First-principles data

Task: estimate the BLYP result for a neutral Cr vacancy defect in CrN in #139 (32-atom supercell).
Answer: density of states within about 0.4 eV of the Fermi level 0.673 states/eV per atom, spin polarisation near the Fermi level 6.31 %, net spin moment of the cell 1.365 μB and largest spin moment on one atom 2.060 μB

Q: What does MACE-MPA-0+D3(BJ) (machine-learned potential) give for a neutral N vacancy defect (next to 3 Al and 1 Ga) in YGaAl$_{2}$N$_{4}$ in #156 (32-atom simulation cell, with respect to the elemental phases)?
A: The formation energy is 4.48 eV.

Q: What does PBE give for CoNiSi$_{4}$ in #12?
A: The density of states within about 0.4 eV of the Fermi level is 0.183 states/eV per atom.

Q: What does r²SCAN+rVV10 give for the (110) surface of ZnSnSb2 in I-42d (8.9 Å film) (remark: doubtful: it includes the strain energy of another functional's geometry)?
A: The surface energy is 0.65 J/m2.

Q: What does PBEsol give for the (010) surface of SrCaZn4P4 in C2/m (4.0 Å film)?
A: The ionization energy is 4.36 eV.

Task: estimate the LDA result for a (110) slab of Ag (8.6 Å thick) (remark: doubtful: it includes the strain energy of another functional's geometry).
Answer: surface energy 1.39 J/m2
As measured, Ag (Fm-3m) has a mean surface energy of 1.14 J/m² (crystal-vapor).

Task: estimate the PBE result for the neutral C interstitial in AgCrTe$_{2}$ in #160 (28-atom supercell).
Answer: net spin moment of the cell 19 μB and largest spin moment on one atom 3.046 μB

Task: estimate the r²SCAN+D3(BJ) result for a 2D form of P-AuBr (number of layers: 1) (remark: doubtful).
Answer: mean distance to the nearest neighbour 2.483 Å

Q: What does revPBE+D3(BJ) give for KAlGeO$_{4}$ in #173?
A: The volume is 15.4 Å³/atom.

Q: What does PBEsol give for MoCoSi in #216?
A: The lowest optical phonon at the zone centre (negative if imaginary) is 275.8 cm⁻¹.

Q: What does SevenNet-0 (machine-learned potential) give for TiCrN$_{2}$ in #123?
A: The formation energy is -1.13 eV/atom.

Q: What does PBEsol give for a neutral In antisite on the Ga site (site 2 of 2) in In$_{4}$Ga$_{3}$As$_{7}$ in #1 (28-atom simulation cell, with respect to the elemental phases)?
A: The formation energy is 0.22 eV.